crystal, symmetry, method, result
monoclinic RhTlF4, C2/c, r2SCAN, energy offset between the first and second valence bands 0.02 eV
monoclinic TiU2Rb2Se6, C2/m, r²SCAN+rVV10, uranium 6d density of states at the Fermi energy per eV per uranium atom 0.11; uranium 5f density of states at the Fermi energy per eV per uranium atom 0.65; titanium 3d density of states at the Fermi energy per eV per titanium atom 0.75; selenium 4p density of states at the Fermi energy per eV per selenium atom 0.049